DFT results

Within rev-vdW-DF2, Hf2Te3Se3 (#6) is found to have a mixing enthalpy with respect to P-1 HfTe3 and P-1 HfSe3 of -7.076 meV atom⁻¹.